Mg3Pd3Ga2(001) surface (Cmcm), 6.5 Å film by hybrid DFT (HSE06) (remark: doubtful) -> DOS within ~0.2 eV of EF 0.226 states/eV per atom
Fe3Pt6Mn2Ni (C2/m) by MACE-MPA-0 (machine-learned potential) (remark: not the ground state) -> transverse acoustic velocity vT in polycrystalline form 2.274 km s⁻¹, elastic-constant Debye temperature TD 313.2 K
Ti6CN3 (P21/m) by DFT (r2SCAN) -> unit-cell parameter a 8.859 Å, b-axis length 2.979 Å, lattice parameter c 9.364 Å, ρ 5.088 g/cm³, mean nearest-neighbour distance 2.077 Å, β (conventional cell) 115.7 deg
In4GaP3Sb2 (I-4m2), neutral Sb-on-P antisite (next to 4 In), 30-atom cell by HISS -> calculated max. energy gap near EF 0.965 eV, calculated E_LUMO − E_HOMO 0.965 eV
SrAuP(100) surface (Immm), 8.6 Å film by PET-OMat-S (machine-learned potential) -> surface energy per unit area 0.74 J/m2
SrInAlTe4 (P4/nbm) by PET-MAD-S 1.6+D3(BJ) (machine-learned potential) -> average volume per atom 34.5 Å³/atom
2H-WTe2 (P63/mmc), Zn substituting for W, 1 in 8 by hybrid DFT (HSE06) (remark: doubtful: a hybrid seldom loses a moment, so this one has probably kept a false state from its start) -> calculated max. energy gap near EF 0.221 eV, calculated E_LUMO − E_HOMO 0.221 eV, M_tot per cell 0.000 μ_B, largest atomic spin magnetic moment 0.000 μ_B [lab value: WTe2 (1T', 6-layer polytype): band gap 0.06 eV (quantum spin Hall monolayer on bilayer graphene/6H-SiC, ARPES)]
Y5Rh2Sn (Fmmm) by DFT (r2SCAN) -> unit-cell parameter a 10.99 Å, b-axis length 10.99 Å, lattice parameter c 13.45 Å
beta-TaNO (P21/c), zinc-on-tantalum substitution, 1 in 8 by DFT (PBEsol) -> energy of substitution 7.87 eV
MnP-type ZrTe(110) surface (Pnma), 5.0 Å film by r2SCAN+D3(BJ)-ATM+SOC (remark: doubtful: it includes the strain energy of another functional's geometry) -> surface energy per unit area 1.14 J/m2
Y3Al2S6 (C2/m) by DFT (r2SCAN) -> E_f -1.66 eV atom⁻¹
SnPt2O6, neutral oxygen vacancy (next to 3 Pt) in a sheet, 27-atom cell by hybrid DFT (HSE06) -> calculated max. energy gap near EF 2.435 eV, calculated E_LUMO − E_HOMO 2.435 eV
Zr8Sn, film, in (110) orientation,, about 14 Å thick ({100} on the underlying cubic axes), with Hf for the outermost Zr by hybrid DFT (HSE06) -> electron work function 3.87 eV
InGa2Al3P6 (P-4m2), neutral gallium antisite on the aluminum site (site 1 of 2), 24-atom cell, from the pure elements by hybrid DFT (HSE06) (remark: doubtful: it includes the strain energy of another functional's geometry) -> formation energy 0.43 eV
Ca2Pd2Bi (C2/c) by DFT (r2SCAN) -> average volume per atom 23.4 Å³/atom
ordered Ag3In0.5Al0.5 (P4/mmm), neutral aluminum vacancy, 32-atom cell by DFT (r2SCAN) -> mean outward NN displacement Δr around the defect -0.005 Å, maximum host-atom displacement 0.087 Å
MnFeAl (I4mm) by PET-OMat-S (machine-learned potential) -> G_VRH 102.1 GPa, E_Hill 250.2 GPa, C11 323.0 GPa, C12 55.34 GPa, C13 125.3 GPa, C33 156.6 GPa
LiCu2Si (Fm-3m), (110) surface, 6.0 Å film by HSE12s -> calculated band-gap energy 0.00 eV
ordered ScTa0.5Nb0.5O4 (C2) by hybrid DFT (HSE06) -> calculated max. energy gap near EF 5.016 eV, calculated E_LUMO − E_HOMO 5.016 eV
LaGa3 (C2/m) by PET-OMat-S (machine-learned potential) -> average volume per atom 22.0 Å³/atom
Mg3Y3Hg3TlIn2 (Imm2) by DFT (r2SCAN) -> E_f -0.45 eV atom⁻¹
OsInO4 (P21/c) by DFT-LDA -> DOS within ~0.4 eV of EF 0.631 states/eV per atom, largest atomic spin magnetic moment 0.001 μ_B
CoAl2Si2 (C2/m) by PET-OMat-S (machine-learned potential) -> average volume per atom 14.3 Å³/atom
RhPd4Zn5 (P4/mmm), cadmium-on-zinc substitution (site 1 of 3), 1 in 20 by hybrid DFT (HSE06) -> DOS within ~0.4 eV of EF 0.206 states/eV per atom
ordered YIn0.75Ga0.25Al2 (I4/mmm) by DFT (r2SCAN) -> DOS within ~0.4 eV of EF 0.330 states/eV per atom, energy of mixing ΔE_mix (reference states: YGaAl2 and YInAl2, both in space group P4/mmm) 3.683 meV atom⁻¹
Ag4ZnCdSi2S4Se4 (P1) by MACE-MPA-0 (machine-learned potential) -> average volume per atom 24.0 Å³/atom
NbMo2 (I4/mmm), (001) surface, 14.3 Å film by DFT-LDA (remark: doubtful: it includes the strain energy of another functional's geometry) -> surface energy per unit area 4.05 J/m2
Ta2WCN2 (P3m1), neutral nitrogen vacancy (next to 3 Ta and 3 W), 24-atom cell by hybrid DFT (HSE06) -> DOS within ~0.4 eV of EF 0.207 states/eV per atom
V5W11 (P4/mmm), neutral vanadium vacancy (site 1 of 3), 32-atom cell, V-rich by PET-OMAD-S (machine-learned potential) -> formation energy 3.99 eV
CsCl-type RhIn, iron-on-indium substitution, 1 in 16 by DFT (r2SCAN) -> DOS within ~0.4 eV of EF 0.489 states/eV per atom, electron spin polarization in an energy window around EF -6.47 %, M_tot per cell 4.548 μ_B, largest atomic spin magnetic moment 3.501 μ_B
FeCo2Pt3Ni2 (P4mm) by DFT (r2SCAN) -> E_f -0.13 eV atom⁻¹
Ba2Ag3In4Ga (P-4m2), neutral silver vacancy (4-fold site), 30-atom cell by DFT (PBEsol) (remark: doubtful: it relaxed to a cell whose proportions differ from the given one's by over 8%) -> DOS within ~0.4 eV of EF 0.532 states/eV per atom